We ran r2SCAN on hexagonal RbScTe2 (11-20) (P63/mmc) (6.4 Å thick layer) and found that its ionization energy is 4.22 eV.